Simulation summary

With PBEsol+DMFT, we obtain for Li2Ni3As (lithium nickel arsenide) (space group R-3m) a largest lasting moment of a d shell in the paramagnet of 0.094 μB, a largest instantaneous moment of a d shell of 0.950 μB and a mass enhancement of the quasiparticles of 1.452.
With PBEsol+DMFT, we obtain for α-Sr2VO4 (space group I4/mmm) (+1.5% biaxial strain in the (001) plane, other dimensions held) a largest lasting moment of a d shell in the paramagnet of 0.721 μB, a largest instantaneous moment of a d shell of 1.578 μB and a mass enhancement of the quasiparticles of 2.193.
Calculations on intermetallic VMnAl2 (space group P4/mmm) with PBEsol+DMFT yield a largest lasting moment of a d shell in the paramagnet of 2.307 μB and a largest instantaneous moment of a d shell of 2.781 μB.
With PBEsol+DMFT, we obtain for TiSnTaS6 (space group R3) a largest lasting moment of a d shell in the paramagnet of 0.076 μB, a largest instantaneous moment of a d shell of 1.455 μB and a mass enhancement of the quasiparticles of 1.054.
With PBEsol+DMFT, we obtain for Pt2Pd2Fe5 (space group C2/m) a largest lasting moment of a d shell in the paramagnet of 2.455 μB and a largest instantaneous moment of a d shell of 2.738 μB.
Calculations on Al2CuPt2CoTi2 (space group P-4m2) (+3% shear strain between [001] and [100]) with PBEsol+DMFT (remark: not the ground state) yield a largest lasting moment of a d shell in the paramagnet of 1.302 μB and a largest instantaneous moment of a d shell of 1.685 μB.
With PBEsol+DMFT, we obtain for CoCr2Se4 (cobalt chromium selenide) (space group C2/m) (+3% biaxial strain in the (001) plane) a largest lasting moment of a d shell in the paramagnet of 3.144 μB and a largest instantaneous moment of a d shell of 3.397 μB.
Calculations on In2MnZr2S6 (indium manganese zirconium sulfide) (space group C2/m) with PBEsol+DMFT yield a largest lasting moment of a d shell in the paramagnet of 4.648 μB and a largest instantaneous moment of a d shell of 4.687 μB.
With PBEsol+DMFT, we obtain for MnCo2Pt8 (space group C2/m) (-2% biaxial strain in the (100) plane) a largest lasting moment of a d shell in the paramagnet of 3.752 μB and a largest instantaneous moment of a d shell of 3.885 μB.
Calculations on intermetallic Cr2Fe (space group Cmcm) with PBEsol+DMFT yield a largest lasting moment of a d shell in the paramagnet of 1.053 μB, a largest instantaneous moment of a d shell of 2.021 μB and a mass enhancement of the quasiparticles of 2.056.
Calculations on CsRhS2 (cesium rhodium sulfide) (space group R3m) with PBEsol+DMFT yield a largest lasting moment of a d shell in the paramagnet of 0.023 μB and a largest instantaneous moment of a d shell of 1.170 μB.
With PBEsol+DMFT, we obtain for HfV2C2 (hafnium vanadium carbide) (space group Immm) a largest lasting moment of a d shell in the paramagnet of 0.066 μB, a largest instantaneous moment of a d shell of 1.747 μB and a mass enhancement of the quasiparticles of 1.158.
With PBEsol+DMFT, we obtain for BaCr2O5 (barium chromium oxide) (space group Pmmn) (+1.5% uniaxial strain along [001]) a largest lasting moment of a d shell in the paramagnet of 1.923 μB and a largest instantaneous moment of a d shell of 2.290 μB.
Calculations on Mn3P (manganese phosphide) (space group I-4) (+0.8% uniaxial strain along [001]) with PBEsol+DMFT yield a largest lasting moment of a d shell in the paramagnet of 0.728 μB, a largest instantaneous moment of a d shell of 2.167 μB and a mass enhancement of the quasiparticles of 1.791.
With PBEsol+DMFT, we obtain for MnFeCo3Ni3 (space group C2/m) a largest lasting moment of a d shell in the paramagnet of 2.919 μB and a largest instantaneous moment of a d shell of 3.243 μB.
Calculations on K4PdP2 (potassium palladium phosphide) (space group R-3m) with PBEsol+DMFT yield a largest lasting moment of a d shell in the paramagnet of 0.060 μB, a largest instantaneous moment of a d shell of 0.606 μB and a mass enhancement of the quasiparticles of 1.010.